Computed values

Compound	Space group	System	Functional	Result
Cd₃ZnSe₄	P3m1, #156	+4.5% shear strain between [11-20] and [1-100]	PBE	nearest-neighbor distance averaged over all atoms 2.602 Å; shortest center-to-vertex distance in the Se coordination polyhedron 2.487 Å; longest Se–neighbour distance in the first coordination sphere 2.686 Å
Zn₂SSe	P4̄m2, #115	+1.5% biaxial strain in the (001) plane, other dimensions held	PBE	nearest-neighbor distance averaged over all atoms 2.425 Å; shortest center-to-vertex distance in the Se coordination polyhedron 2.488 Å; longest Se–neighbour distance in the first coordination sphere 2.488 Å
Zr₂Al₃C₄	P6₃/mmc, #194	+4.5% shear strain between [0001] and [11-20]	r²SCAN	nearest-neighbor distance averaged over all atoms 2.094 Å; shortest center-to-vertex distance in the Al coordination polyhedron 1.931 Å; longest Al–neighbour distance in the first coordination sphere 2.069 Å
Ga₂AlInAsBi₃	Cm, #8	on the lattice of Ga2AlInAsSb3	PBEsol	nearest-neighbor distance averaged over all atoms 2.569 Å; average distance from the Bi site to its 4 nearest neighbors 2.702 Å